First-principles data

[r²SCAN] MgZnGa (space group P-6m2), In substituting for Zn, 1 in 12 (remark: doubtful: the cell's symmetry or starting geometry may have kept it from a lower structure): doped-site bond distance d_avg, averaged over the 3 nearest neighbours = 2.636 Å
[r2SCAN+rVV10] orthorhombic GeS (space group Pnma), Si substituting for S, 25% Si: doped-site bond distance d_avg, averaged over the 3 nearest neighbours = 2.596 Å, ΔV_atom/V_atom = -10.10 %
[r2SCAN+rVV10] beta-GaS, Zn_{S} defect, with 25% zinc: doped-site bond distance d_avg, averaged over the 3 nearest neighbours = 2.448 Å, ΔV_atom/V_atom = -3.675 %
[rVV10] Ti2Sn3SSe9 (space group P1), Bi_{Se} defect (site 6 of 9), substituted fraction x = 1/18 (remark: doubtful: a label or description may not fit the structure that was computed): doped-site bond distance d_avg, averaged over the 3 nearest neighbours = 2.823 Å
[r²SCAN] CuNbO3 (space group P-1), Ag_{Cu} defect, substituted fraction x = 1/6 (remark: doubtful: a label or description may not fit the structure that was computed): doped-site bond distance d_avg, averaged over the 3 nearest neighbours = 2.274 Å
[r²SCAN] CuTiO3 (space group P-1), P_{O} defect (site 3 of 3), substituted fraction x = 1/18: doped-site bond distance d_avg, averaged over the 3 nearest neighbours = 1.820 Å, ΔV_atom/V_atom = 21.70 %
[r²SCAN] PdTe2 (space group P-3m1), Cl substituting for Te, 1 in 36: doped-site bond distance d_avg, averaged over the 3 nearest neighbours = 2.718 Å, ΔV_atom/V_atom = -0.125 %
[r²SCAN] HfAuIn (space group P-6m2), Ni_{Au} defect, substituted fraction x = 1/12: doped-site bond distance d_avg, averaged over the 3 nearest neighbours = 2.554 Å
[r2SCAN+rVV10] beta-As2Te3 (space group R-3m), Cr substituting for Te (3-fold site), 1 in 21: doped-site bond distance d_avg, averaged over the 3 nearest neighbours = 2.676 Å, ΔV_atom/V_atom = -2.134 %
[r2SCAN+D3(BJ)] Bi2Sb2S3 (space group R-3m), Pb_{Sb} defect, substituted fraction x = 1/8 (remark: doubtful: the k-mesh, or the interpolation on it, may be too coarse): doped-site bond distance d_avg, averaged over the 3 nearest neighbours = 2.983 Å
[r²SCAN] BaCuSi2P3 (space group P21/m), Ni_{Cu} defect, substituted fraction x = 1/6 (remark: doubtful: the result may have an error that comes from the set-up or the analysis): doped-site bond distance d_avg, averaged over the 3 nearest neighbours = 2.348 Å
[r²SCAN] rhombohedral BaBiO3, Ta_{Ba} defect, substituted fraction x = 1/8: doped-site bond distance d_avg, averaged over the 3 nearest neighbours = 1.885 Å, ΔV_atom/V_atom = 1.530 %
[r²SCAN] TaSe2, S_{Se} defect in a sheet, substituted fraction x = 1/24: doped-site bond distance d_avg, averaged over the 3 nearest neighbours = 2.439 Å
[HSE06] Pb3O4 (space group P42/mbc), Cd_{Pb} defect (3-fold site), substituted fraction x = 1/12: doped-site bond distance d_avg, averaged over the 3 nearest neighbours = 2.182 Å, ΔV_atom/V_atom = -4.104 %
[r²SCAN] CaNi4O8 (space group R-3m), Si_{O} defect (site 1 of 2), substituted fraction x = 1/16 (remark: doubtful: a label or description may not fit the structure that was computed): doped-site bond distance d_avg, averaged over the 3 nearest neighbours = 1.724 Å, ΔV_atom/V_atom = -2.325 %
[GGA-PBEsol] Cs3Li3As2 (space group R-3m), S_{As} defect, substituted fraction x = 1/8 (remark: doubtful): doped-site bond distance d_avg, averaged over the 3 nearest neighbours = 2.323 Å
[r²SCAN] Ba5Nb4O15 (space group P-3m1), Li substituting for Nb (3-fold site), 1 in 4 (remark: doubtful: a label or description may not fit the structure that was computed): doped-site bond distance d_avg, averaged over the 3 nearest neighbours = 1.900 Å
[r²SCAN] Ti2TaNbO8 (space group Cm), Cl substituting for O (site 1 of 8), 1 in 32 (remark: doubtful: a label or description may not fit the structure that was computed): doped-site bond distance d_avg, averaged over the 3 nearest neighbours = 2.595 Å